Computed values

r²SCAN+rVV10 run on lithium iodide (100) on top of lead sulfide (100), lattice match 2 finished: work per unit area to separate the interface into two free surfaces = 0.294 J/m2, shortest nearest-neighbor distance across the interface = 2.52 Å, interface dipole potential step ΔV = 0.138 eV
r²SCAN+rVV10 run on indium phosphide (110) on top of silver cobalt oxide (101̄0) finished: work per unit area to separate the interface into two free surfaces = 0.924 J/m2, shortest nearest-neighbor distance across the interface = 2.17 Å, interface dipole potential step ΔV = -0.242 eV
r²SCAN+rVV10 run on R-3m Sb2Te3(0001) on P63mc ZnS(0001)A [4H polytype] finished: work per unit area to separate the interface into two free surfaces = 0.468 J/m2, shortest nearest-neighbor distance across the interface = 2.58 Å, interface dipole potential step ΔV = -0.0898 eV
r²SCAN+rVV10 run on molybdenum monocarbide (112̄0) on top of rhombohedral gallium oxide (0001) (remark: this method failed a lab check: work of separation) finished: work per unit area to separate the interface into two free surfaces = 1.89 J/m2
r²SCAN+rVV10 run on Fm-3m NaBr(110) on P2/c InTaO4(110) finished: work per unit area to separate the interface into two free surfaces = 0.606 J/m2, shortest nearest-neighbor distance across the interface = 2.21 Å, interface dipole potential step ΔV = -0.444 eV
r²SCAN+rVV10 run on lithium(110) on top of YbPd(110) finished: work per unit area to separate the interface into two free surfaces = 1.50 J/m2, shortest nearest-neighbor distance across the interface = 2.72 Å, CPD = 0.145 eV
r²SCAN+rVV10 run on Fm-3m NdN(100) on P-4m2 Si3Ge(110) [diamond structure (100)] finished: work per unit area to separate the interface into two free surfaces = 1.50 J/m2, shortest nearest-neighbor distance across the interface = 1.75 Å, interface dipole potential step ΔV = -2.36 eV
r²SCAN+rVV10 run on Pca21 PtGeSe(100) on Fd-3m Si(100), fit 2 finished: work per unit area to separate the interface into two free surfaces = 2.15 J/m2, shortest nearest-neighbor distance across the interface = 2.33 Å, interface dipole potential step ΔV = 0.0970 eV
r²SCAN+rVV10 run on Zr₅Ge₃(101̄0) on top of LaCuO₃(101̄4) finished: work per unit area to separate the interface into two free surfaces = 6.01 J/m2, shortest nearest-neighbor distance across the interface = 2.03 Å, CPD = -1.94 eV
r²SCAN+rVV10 run on RbLaS₂(0001) on top of indium phosphide (111)A, lattice match 3 finished: work per unit area to separate the interface into two free surfaces = 0.316 J/m2, shortest nearest-neighbor distance across the interface = 3.44 Å, interface dipole potential step ΔV = -1.53 eV
r²SCAN+rVV10 run on cobalt distannide (110) on top of copper(111), lattice match 2 finished: work per unit area to separate the interface into two free surfaces = 2.03 J/m2, shortest nearest-neighbor distance across the interface = 2.50 Å, CPD = -0.396 eV
r²SCAN+rVV10 run on P42/mnm MoO2(101) on Fm-3m SrCl2(111) (remark: this method failed a lab check: work of separation) finished: work per unit area to separate the interface into two free surfaces = 0.778 J/m2
r²SCAN+rVV10 run on tin disulfide (0001) on top of potassium aurate (001) finished: work per unit area to separate the interface into two free surfaces = 0.358 J/m2, shortest nearest-neighbor distance across the interface = 3.35 Å, interface dipole potential step ΔV = 3.27 eV
r²SCAN+rVV10 run on lanthanum yttrium oxide (001) on top of cubic germanium telluride (100), lattice match 3 finished: work per unit area to separate the interface into two free surfaces = 0.961 J/m2, shortest nearest-neighbor distance across the interface = 1.90 Å, interface dipole potential step ΔV = -1.83 eV
r²SCAN+rVV10 run on molybdenum trioxide (100) on top of hexagonal molybdenum disulfide (0001) finished: work per unit area to separate the interface into two free surfaces = 0.278 J/m2, shortest nearest-neighbor distance across the interface = 3.07 Å, interface dipole potential step ΔV = 1.44 eV
r²SCAN+rVV10 run on P-62m SrP(10-10) on C2/c BiVO4(11-1) finished: work per unit area to separate the interface into two free surfaces = 1.08 J/m2, shortest nearest-neighbor distance across the interface = 2.46 Å, interface dipole potential step ΔV = -1.00 eV
r²SCAN+rVV10 run on titanium diboride (0001) on top of ruthenium(0001), lattice match 2 finished: work per unit area to separate the interface into two free surfaces = 5.79 J/m2, shortest nearest-neighbor distance across the interface = 2.40 Å, CPD = -0.279 eV
r²SCAN+rVV10 run on LuMg(100) on top of Sr₃Ti₂O₇(001) (remark: this method failed a lab check: work of separation) finished: work per unit area to separate the interface into two free surfaces = 1.77 J/m2
r²SCAN+rVV10 run on Fm-3m Cu(100) on P21/c La2Si2O7(001) (remark: this method failed a lab check: work of separation) finished: work per unit area to separate the interface into two free surfaces = 0.913 J/m2
r²SCAN+rVV10 run on lead(100) on top of GeAsSe(001) (remark: this method failed a lab check: work of separation) finished: work per unit area to separate the interface into two free surfaces = 0.377 J/m2
r²SCAN+rVV10 run on magnesium(101̄0) on top of molybdenum monoboride (001) finished: work per unit area to separate the interface into two free surfaces = 2.46 J/m2, shortest nearest-neighbor distance across the interface = 2.20 Å, CPD = -1.05 eV
r²SCAN+rVV10 run on rhenium(101̄1) on top of cobalt disilicide (110), lattice match 4 finished: work per unit area to separate the interface into two free surfaces = 4.72 J/m2, shortest nearest-neighbor distance across the interface = 2.37 Å, CPD = 0.179 eV
r²SCAN+rVV10 run on hafnium digermanide (010) on top of strontium orthotitanate (001) (remark: this method failed a lab check: work of separation) finished: work per unit area to separate the interface into two free surfaces = 2.31 J/m2
r²SCAN+rVV10 run on barium trisulfide (100) on top of strontium metasilicate (101̄), lattice match 2 finished: work per unit area to separate the interface into two free surfaces = 0.657 J/m2, shortest nearest-neighbor distance across the interface = 2.57 Å, interface dipole potential step ΔV = 0.359 eV
r²SCAN+rVV10 run on gallium arsenide (111)B on top of CaZn₂As₂(0001) finished: work per unit area to separate the interface into two free surfaces = 1.05 J/m2, shortest nearest-neighbor distance across the interface = 2.40 Å, interface dipole potential step ΔV = 0.371 eV
r²SCAN+rVV10 run on niobium(110)/Ti-ended titanium aluminum carbide 312 (0001) finished: reversible work per unit area to separate the interface into two free surfaces = 4.39 J/m2, min(W_sep, 2γ_metal) = 4.39 J/m2, θc = 39.5 °, interfacial spacing d = 2.55 Å
r²SCAN+rVV10 run on Bi₂In₄S₉(100) on top of aluminum phosphide (110) finished: work per unit area to separate the interface into two free surfaces = 0.762 J/m2, shortest nearest-neighbor distance across the interface = 2.26 Å, interface dipole potential step ΔV = -0.515 eV
r²SCAN+rVV10 run on thorium oxytelluride (001) on top of gallium arsenide (100) finished: work per unit area to separate the interface into two free surfaces = 0.503 J/m2, shortest nearest-neighbor distance across the interface = 2.94 Å, interface dipole potential step ΔV = -0.202 eV
r²SCAN+rVV10 run on technetium(101̄1) on top of titanium monosilicide (210), lattice match 2 finished: work per unit area to separate the interface into two free surfaces = 4.62 J/m2, shortest nearest-neighbor distance across the interface = 2.36 Å, CPD = 0.338 eV
r²SCAN+rVV10 run on Ag₃PSe₄(010) on top of actinium oxide (0001) finished: work per unit area to separate the interface into two free surfaces = 0.469 J/m2, shortest nearest-neighbor distance across the interface = 2.24 Å, interface dipole potential step ΔV = 0.554 eV
r²SCAN+rVV10 run on fcc cobalt(110) on top of hexagonal molybdenum ditelluride (0001) (remark: this method failed a lab check: work of separation) finished: work per unit area to separate the interface into two free surfaces = 1.20 J/m2
r²SCAN+rVV10 run on potassium magnesium hydride (110) on top of BaMg₂Bi₂(101̄1) finished: work per unit area to separate the interface into two free surfaces = 0.775 J/m2, shortest nearest-neighbor distance across the interface = 1.83 Å, interface dipole potential step ΔV = -0.135 eV